Simulation summary

Fe2Al (P-3m1) | DFT-r2SCAN | net magnetic moment: 1.60 μB/atom
Pt3Pb2Te2 (R-3m) | DFT-r2SCAN | net magnetic moment: 0.00 μB/atom